Calculated properties

| compound | space group | functional | E_f [eV per atom] | lab value |
|---|---|---|---|---|
| ThSi2 | I41/amd | DFT-r2SCAN | -0.61 | formation enthalpy = -42 kcal/mol (Cc (tetragonal, α), 298 K) |
| Ag4Br5F2 | C2/m | r2SCAN+rVV10 | -0.61 | - |